Computed values

## Ba2ScAsO6 (Fm-3m)
r2SCAN meta-GGA results
vibrational contribution to the free energy at 50 K: 60 meV per atom
vibrational contribution to the free energy at 100 K: 59 meV per atom
vibrational contribution to the free energy at 200 K: 50 meV per atom
vibrational contribution to the free energy at 298 K: 33 meV per atom
vibrational contribution to the free energy at 600 K: -57 meV per atom
vibrational contribution to the free energy at 1000 K: -232 meV per atom

## HgCd2Se2S (Cmc21)
r²SCAN+rVV10 and r²SCAN results
remark: signs depend on the cell's orientation
piezo constant e15: -0.18 C/m2
piezo constant e24: -0.20 C/m2
piezo constant e31: -0.29 C/m2
piezo constant e32: -0.31 C/m2
piezo constant e33: 0.44 C/m2

## CaV<sub>4</sub>O<sub>8</sub> (Cm)
r²SCAN+U results
volume: 11.2 Å³ per atom

## ZnMnGa4Se8 (P-4), at 300 K
r²SCAN+rVV10 results
frequency at which the normalised accumulated lattice thermal conductivity for 100 nm crystallites reaches 50%: 47 cm-1
frequency at which the normalised accumulated lattice thermal conductivity for 100 nm crystallites reaches 90%: 89 cm-1